{"formula": "substrate-free ZrO2 film 6 cation layers thick, cut parallel to the (010) plane of the monoclinic P21/c crystal", "case": "at -1.5% biaxial strain, bare", "xc": "LDA on r2SCAN+rVV10 geometries", "remark": "not checked against measurements", "surface energy (mean of both faces, relative to the equally strained crystal) [J/m^2]": 1.55, "formation energy from unstrained monoclinic (P21/c) bulk [meV per cation]": 414.6, "ΔE_bulk of the parent crystal at the same strain vs. the strain-free m-phase (P21/c) [meV per cation]": -3.7, "magnitude of the vacuum-level step across the film [eV]": 0.00}
{"formula": "substrate-free HfO2 film 2 cation layers thick, cut parallel to the (111) plane of the monoclinic P21/c crystal", "case": "with 4 × (O replaced by 2 F) on each face per 49 Å² cell", "xc": "r2SCAN on r2SCAN+rVV10 geometries", "remark": "not checked against measurements; it may have no barrier to the lower form; only metastable", "surface energy (mean of both faces, relative to the crystal and free HF and H2O at 0 K) [J/m^2]": -0.82, "ΔE vs. bulk m-phase (P21/c) and free HF and H2O at 0 K [meV per cation]": -623.4, "oxygen-to-fluorine substitution energy of the bare film per O replaced by 2 F (reactant HF, byproduct H2O, negative if favorable) [eV]": -1.728, "magnitude of the vacuum-level step across the film [eV]": 0.00}
{"formula": "a free-standing (111) film of 5 cation layers cut from monoclinic (P21/c) Hf0.5Zr0.5O2", "case": "Hf and Zr in alternate planes, with 2 × (O replaced by 2 F) on each face per 49 Å² cell", "xc": "one-shot HSE06 on r2SCAN+rVV10 orbitals and geometries", "remark": "not checked against measurements", "surface energy (mean of both faces, relative to the crystal and free HF and H2O at 0 K) [J/m^2]": 0.00, "ΔE vs. bulk m-phase (P21/c) and free HF and H2O at 0 K [meV per cation]": -1.2, "oxygen-to-fluorine substitution energy of the bare film per O replaced by 2 F (reactant HF, byproduct H2O, negative if favorable) [eV]": -1.984, "ΔIP vs. bare film (bulk VBM reference, mean of both surfaces) [eV]": 1.21}